Simulation summary

crystal; symmetry; method; remark; formation energy [eV/atom]
Yb2GdIn3; P-3m1; hybrid DFT (HSE06); doubtful: it includes the strain energy of another functional's geometry; -0.47